Crystal & System & Method & Remark & Log10 of the uptake rate on TiSi2(001) over that on SiO2 (150 °C) & Log10 of the uptake rate on TiSi2(001) over that on SiO2 (250 °C) & Log10 of the uptake rate on TiSi2(001) over that on SiO2 (350 °C) \\
\hline
bare C54-TiSi2(001) versus amorphous SiO2 with 4.1 OH per nm² & initial uptake of bis(cyclopentadienyl)ruthenium with no inhibitor, precursor at 10 Pa & transition-state theory on r2SCAN+rVV10 (no better than guessing on published processes) & this method missed its lab check on sticking probabilities; first steps on ideal surfaces, not a film's selectivity; one patch of a glass that a learned potential made; the slab has a lower form; this approach missed its lab check on selectivity; uptake on TiSi2(001) may be too high & 18.2 & 14.6 & 12.2 \\